DFT (r2SCAN) run on D019 yttrium trialuminide (P63/mmc) finished: average formation energy E_f for a vacancy set = 1.65 eV
a search for surface states (r2SCAN) run on Sn(SO4)2 (Pa-3) finished: calculated part of the energy gap E_g taken up by surface states = 1.47 eV, calculated extent of occupied surface states into the band gap = 1.47 eV, calculated band gap narrowing due to unoccupied surface states = 0.00 eV